Computed values

compound & system & method & remark & thermochemical threshold energy at 0 K [eV] \\
\hline
gas-phase dissociative ionization e⁻ + Et2S2 → CH3CH2SS⁺ + C2H5 + 2 e⁻ & parent molecule: diethyl disulfide & CCSD(T)//ωB97X-D3(BJ) & not checked against measurements & 10.89 \\
the gas-phase dissociative electron attachment e⁻ + MoClBr4 → MoBr4⁻ + Cl & - & CCSD(T)//ωB97X-D3(BJ) & not checked against measurements; some of this molecule's thresholds have a large triples correction & -1.07 \\
gas-phase dissociative ionization e⁻ + HfCp2Br2 → HfCp2Br + Br⁺ + 2 e⁻ & - & PBE0-D3(BJ)//ωB97X-D3(BJ) & not checked against measurements & 15.68 \\
the gas-phase ion-pair formation e⁻ + CuCp(PMe3) → Cu(PMe3)⁺ + Cp⁻ + e⁻ & - & r2SCAN-D4//ωB97X-D3(BJ) & not checked against measurements & 7.31 \\
gas-phase dissociative ionization e⁻ + Ru(CO)(CNMe) → Ru(CNMe)⁺ + CO + 2 e⁻ & CNMe: methyl isocyanide & ωB97M-V//ωB97X-D3(BJ) & not checked against measurements; unsure, as CCSD(T) disagrees; a ground state's spin is unsure & 7.77 \\
gas-phase dissociative ionization e⁻ + WOCl4(NCMe) → WCl4(NCMe)⁺ + O + 2 e⁻ & NCMe: acetonitrile & ωB97M-V//ωB97X-D3(BJ) & not checked against measurements & 13.00 \\
gas-phase dissociative ionization e⁻ + In(NMe3) → In + NMe3⁺ + 2 e⁻ & - & B2GP-PLYP-D3(BJ)//ωB97X-D3(BJ) & not checked against measurements & 8.16 \\
gas-phase dissociative electron attachment e⁻ + GeMe3(NSi2H6) → GeMe2(NSi2H6)⁻ + CH3 & - & PBE0-D3(BJ)//ωB97X-D3(BJ) & not checked against measurements & 1.51 \\
the gas-phase dissociative electron attachment e⁻ + Mg(OH)2 → Mg(OH)⁻ + OH & - & CCSD(T)//ωB97X-D3(BJ) & not checked against measurements & 3.58 \\
H⁺ fragment ion production via e⁻ + As(O)H$_{2}$ → As(O)H + H⁺ + 2e⁻ in the gas phase & - & ωB97M-V//ωB97X-D3(BJ) & not checked against measurements & 15.09 \\
dissociative electron attachment to gas-phase CH$_{2}$=NH giving H⁻ + HCNH & parent molecule: methanimine & CCSD(T)//ωB97X-D3(BJ) & not checked against measurements & 3.34 \\
gas-phase dissociative ionization e⁻ + InMe(OMe)2 → InMe(OMe) + OCH3⁺ (rearranged) + 2 e⁻ & - & PBE0-D3(BJ)//ωB97X-D3(BJ) & not checked against measurements & 10.22 \\